Simulation summary

revPBE predicts that Ru₂TiAl in P4/mmm, No. 123 (remark: doubtful: it includes the strain energy of another functional's geometry) has a mixing energy relative to RuAl and RuTi in the Pm3̄m structure of -47.22 meV per atom.